Computed values

r²SCAN+rVV10 predicts that CaMg2Cd6 (Immm) has a ΔEf of -0.16 eV per atom.
r2SCAN gives Be3Hf2Na (No. 166) a mass density of 6.24 g/cc, a ΔE vs. competing phases of 166 meV atom⁻¹, a cohesive energy of the solid of 4.18 eV per atom and a density of states at the Fermi energy of 0.61 per eV per atom.
Experimentally, MgO (Fm-3m) has a cohesive energy of 1000 kJ/mol (not a direct heat of vaporisation). Experimentally, MgO (periclase, Fm-3m) has a density of 3.6 g/cm³ (298 K). r2SCAN gives magnesia (No. 194) a mass density of 3.57 g/cc and a cohesive energy of the solid of 5.18 eV per atom.
r²SCAN+rVV10 predicts that Sc10Cu4Tl5S20 (No. 10) has a mass density of 4.76 g/cc, a ΔE vs. competing phases of 20 meV atom⁻¹, a cohesive energy of the solid of 4.95 eV per atom and a density of states at the Fermi energy of 0.17 per eV per atom.
Experiment gives KNbO3 (Amm2) a density of 4.59 g/cm³ (298 K). HSE06 predicts that rhombohedral potassium niobium oxide has a calculated minimum direct energy gap of 4.87 eV, a calculated SOC-corrected band gap of 3.87 eV, a mass density of 4.61 g/cc and a ΔE vs. competing phases of -54 meV atom⁻¹.
r2SCAN gives Mg7Al22O40 (C2) an atomic volume of 9.4 A^3/atom.
r2SCAN predicts that ScPbS2 (No. 166) has a magnetic moment of 0.00 μB per atom.
the study of a defect (r²SCAN+rVV10, against HSE06's band edges) predicts that the H interstitial (H_i) in CuGe2BP4 (No. 82) has a ΔEf of the defect at midgap under optimal growth conditions for its formation of 1.94 eV.
r²SCAN+rVV10 predicts that Bi3SbSe6 (No. 11) has a hydrogenic donor ionization energy ED of 1.7 meV, an effective Bohr radius of a hydrogenic donor of 82.9 Å and a static dielectric constant for point-charge screening of 51.1.
r²SCAN+U gives BaNiO3 (R-3m) a ΔEf of -1.76 eV per atom.
In experiments on ZnGeP2 (I-42d), the electronic permittivity is 10.07 (chalcopyrite). r2SCAN predicts that chalcopyrite ZGP (No. 122) has a r2SCAN electronic dielectric constant of 10.56.
r²SCAN+rVV10 gives Sn2YLuBaSe (No. 38) an incompressibility of 61 GPa.
r2SCAN predicts that Al2Au2La (No. 129) has a ΔEf of -0.83 eV per atom.
r2SCAN predicts that Au7Nb (No. 225) has a highest magnetic moment on any atom of 1.65 μB, a μ0M of 0.22 T, a modulus of the electron spin polarization P(EF) of 1 % and an energy advantage of parallel spin alignment over the best alternative arrangement of 35 meV per magnetic atom.
r2SCAN predicts that RbHf2SbS6 (C2/m) has a ΔEf of -1.45 eV per atom.
r2SCAN predicts that CuLi5Si3O9 (No. 4) has an atomic volume of 10.1 A^3/atom.
r²SCAN+D4 gives tantalum ditelluride (No. 2) an interlayer slip barrier per unit area of 1.78 meV/Å² and an energy barrier for interlayer sliding at the more resistant gap if two exist of 1.78 meV/Å².
r²SCAN+rVV10 predicts that CsCuHfTe3 (Cmcm) has an incompressibility of 31 GPa.
the study of a defect in HSE06 (in r²SCAN's lattice) gives a La-for-Ca substitution (La_Ca) in Lu2CaO4 (No. 62) an acceptor transition level of the defect above the valence band maximum (HSE06) of 5.18 eV, a HSE06 energy separation between the deepest defect level and the nearest band edge of 0.40 eV and a lanthanum donor binding energy below the conduction band edge with the HSE06 hybrid functional of 0.40 eV.
HSE06 gives GaLi2BS4 (No. 7) a calculated minimum direct energy gap of 4.59 eV, a calculated SOC-corrected band gap of 4.34 eV, a mass density of 2.65 g/cc and a ΔE vs. competing phases of 21 meV atom⁻¹.
r²SCAN+U+rVV10 gives Co4(HPO2Cl)(H2PO2)3Cl4·4H2O (No. 1) a ΔEf of -1.17 eV per atom.
PBEsol against the same mixture relaxed again predicts that Zr14CsS12 (No. 65) (compare: mixture) has a PBEsol decomposition energy ΔE_decomp (compound minus competing-phase mixture) of 78 meV atom⁻¹.
Experimentally, TiS (NiAs type, P63/mmc) has a formation enthalpy of -271.96 kJ/mol (298 K). r2SCAN predicts that titanium(II) sulfide (No. 187) has a ΔEf of -1.65 eV per atom.
r2SCAN predicts that Bi2Sb4O13 (No. 15) has a magnetic moment of 0.00 μB per atom.
G0W0 with spin-orbit coupling gives PbZn2(PO4)2 (P21/c) a calculated VBM–CBM gap of 6.59 eV.
r2SCAN predicts that Fe2Co (P-3m1) has an atomic volume of 11.4 A^3/atom.
r2SCAN gives Ag2Pd15Ca3 (No. 65) a mass density of 9.78 g/cc, a ΔE vs. competing phases of 47 meV atom⁻¹, a cohesive energy of the solid of 3.99 eV per atom and a density of states at the Fermi energy of 0.97 per eV per atom.
r2SCAN gives the (211) surface of TaIn3Te4 (No. 217) an E_surf of 0.11 J m-2.
the study of doping limits (r²SCAN, against HSE06's band edges) predicts that Sn2Rb2O3 (No. 166) has an upper limit of the Fermi level under n-type doping, measured down from the CBM of -0.07 eV.
RPBE gives InLi2 (No. 191) (compare: structure) a V_RPBE of 19.53 A^3/atom and a RPBE formation energy of -0.253 eV per atom.
r²SCANh gives Sn7Ga16NiO40 (No. 1) a magnetic moment of 0.00 μB per atom.
r2SCAN gives the (20-21) surface of Ta4CN3 (P63/mmc) an E_surf of 2.88 J m-2.